Simulation summary

Calculations on orthorhombic CsCaI3 (Pnma, No. 62) with r2SCAN+rVV10 yield a mean Bader charge on cesium atoms of 0.84 e, a mean Bader charge on calcium atoms of 1.53 e and a mean Bader charge on iodine atoms of -0.79 e.
With r2SCAN+rVV10, we obtain for C11H17NO2 (P21, No. 4) a mean Bader charge on carbon atoms of 0.10 e, a mean Bader charge on hydrogen atoms of 0.14 e, a mean Bader charge on oxygen atoms of -1.20 e and a mean Bader charge on nitrogen atoms of -1.14 e.
Calculations on Pa3UN7 (Cmcm, No. 63) with r2SCAN yield a mean Bader charge on protactinium atoms of 2.63 e, a mean Bader charge on uranium atoms of 2.54 e and a mean Bader charge on nitrogen atoms of -1.49 e.
Calculations on Gd3Si2S8At (C2/c) with r2SCAN yield a mean Bader charge on gadolinium atoms of 1.98 e, a mean Bader charge on silicon atoms of 2.73 e, a mean Bader charge on sulfur atoms of -1.36 e and a mean Bader charge on astatine atoms of -0.52 e.
Calculations on La8Rh5Pd (I-4) with r2SCAN yield a mean Bader charge on lanthanum atoms of 1.24 e, a mean Bader charge on rhodium atoms of -1.69 e and a mean Bader charge on palladium atoms of -1.48 e.
With r2SCAN+rVV10, we obtain for C22H20N6NiS4 (P-1, No. 2) a mean Bader charge on nickel atoms of 0.53 e, a mean Bader charge on carbon atoms of 0.27 e, a mean Bader charge on nitrogen atoms of -1.31 e, a mean Bader charge on hydrogen atoms of 0.10 e and a mean Bader charge on sulfur atoms of -0.14 e.
Calculations on Cs2CoSiO4 (Cmc21) with r2SCAN+U yield a mean Bader charge on cesium atoms of 0.86 e, a mean Bader charge on cobalt atoms of 1.31 e, a mean Bader charge on silicon atoms of 3.29 e and a mean Bader charge on oxygen atoms of -1.58 e.
Calculations on Sc3Zr2Ni2 (C2/m) with r2SCAN yield a mean Bader charge on scandium atoms of 1.29 e, a mean Bader charge on zirconium atoms of 0.27 e and a mean Bader charge on nickel atoms of -2.21 e.
With r2SCAN, we obtain for Y2TaPd9 (P4/mmm) a mean Bader charge on yttrium atoms of 1.72 e, a mean Bader charge on tantalum atoms of 1.61 e and a mean Bader charge on palladium atoms of -0.56 e.
With r2SCAN+rVV10, we obtain for C13H16ClNOS (P-1, No. 2) a mean Bader charge on carbon atoms of 0.08 e, a mean Bader charge on hydrogen atoms of 0.11 e, a mean Bader charge on oxygen atoms of -1.19 e, a mean Bader charge on nitrogen atoms of -1.32 e, a mean Bader charge on sulfur atoms of 0.57 e and a mean Bader charge on chlorine atoms of -0.76 e.
With r2SCAN, we obtain for Sc4NbGa3 (I4/mcm) a mean Bader charge on scandium atoms of 1.41 e, a mean Bader charge on niobium atoms of 0.03 e and a mean Bader charge on gallium atoms of -1.89 e.
With r2SCAN+rVV10, we obtain for Lu(OH)2Cl (P21/m, No. 11) a mean Bader charge on lutetium atoms of 2.25 e, a mean Bader charge on oxygen atoms of -1.33 e, a mean Bader charge on hydrogen atoms of 0.59 e and a mean Bader charge on chlorine atoms of -0.77 e.